We ran rev-vdW-DF2 on the reaction Ni(CO)4* → Ni(CO)3* + CO* on Al/Ni-terminated NiAl(110) precovered with 4.3 CO per nm² (0.94 nm² of surface per periodic cell) (remark: this method missed its lab check on clean surfaces' barriers; an adsorbed state may be short-lived; it may split as it lands) and found that its barrier height from the adsorbed reactant to the transition state is 0.12 eV. We ran HSE06 on r2SCAN geometries on an In atom (neighbours O at 2.08, 2.10, 2.27 and 2.46 Å; H at 2.19 Å; nearest metal Ga at 2.67 Å; 1.89 Å from the defect) at an O vacancy holding one H (charge 0; as H on metal; the missing O was bonded to 1 In and 2 Ga; nearest metals In at 1.9 Å, Ga at 2.0 Å, Ga at 2.3 Å, Ga at 3.2 Å and Ga at 3.6 Å) in amorphous In-Ga oxide (In:Ga = 1:5) (remark: a learned potential made the glass; this form is never the stable one in HSE06) and found that its site-projected s spin magnetisation (PAW sphere) is 0.094 electrons, its p-electron spin moment of the atom within its PAW sphere is 0.067 electrons and its d-orbital spin population in the atom's PAW sphere is 0.013 electrons.